DFT results

Sc3As2Se (space group Immm, #71)
functional: DFT (PBEsol)
Debye temperature from elastic constants: 421.2 K

Zr2Nb2CN (space group P3m1, #156)
functional: optB86b-vdW
computed energy gap: 0.0 eV

TaRu3RhAl3 (space group Amm2)
functional: optB88-vdW
remark: doubtful: it includes the strain energy of another functional's geometry
formation enthalpy: -0.8 eV atom⁻¹

Rb4H3Cl (space group Pm-3m, #221)
functional: hybrid DFT (HSE06)
computed energy gap: 3.9 eV

Ni4SeTe3 (space group R3m, #160)
functional: hybrid DFT (HSE06)
density of states within about 0.2 eV of the Fermi energy: 0.514 states/eV per atom

chalcopyrite CuGaS2 (space group I-42d), +0.75% biaxial strain in the (001) plane
functional: DFT (r2SCAN)
computed smallest direct gap: 1.219 eV
observed: unstrained CuGaS2 (I-42d): band gap 2.43 eV

BaSr2ZrAl2O9 (space group P-3m1), -1% biaxial strain in the (0001) plane
functional: DFT (PBEsol)
remark: without LO-TO splitting
maximum zone-center phonon frequency (no LO-TO splitting): 781 1/cm

PtNi2Al (space group I-4m2, #119)
functional: MACE-MPA-0 (machine-learned potential)
mean atomic volume: 13 Å3/atom

Ir2RhZn (space group Pmm2)
functional: DFT (r2SCAN)
density: 16.50 g cm⁻³
mean NN distance: 2.663 Å
length of lattice vector a: 2.730 Å
cell length b: 3.779 Å
lattice constant c: 5.390 Å
mean distance between the zinc site and the 12 closest atoms: 2.701 Å

PdNiGe (space group P4/nmm, #129), +1.5% (110) biaxial strain
functional: DFT (r2SCAN)
remark: without LO-TO splitting
maximum zone-center phonon frequency (no LO-TO splitting): 294 1/cm

FeBiTe (space group P2_1/c, #14)
functional: MS0
remark: doubtful
electron band mass: 1.37 mₑ

InPS3Se (space group P1, #1)
functional: PET-OMAD-S+D3(BJ) (machine-learned potential)
incompressibility: 28 GPa

ScAlN2 (space group P3m1, #156), at a pressure of 5 GPa
functional: DFT (r2SCAN)
relative change in volume ΔV/V0: -2.779 %

YNi2Zn3 (space group P6/mmm)
functional: DFT (PBEsol)
formation enthalpy: -0.4 eV atom⁻¹

Cu2TeI6 (space group R-3, #148)
functional: r2SCAN+D3(BJ)
mean atomic volume: 35 Å3/atom

MgZnGeO4 (space group Imma, #74)
functional: DD-r2SCANH+SOC
computed energy gap: 5.6 eV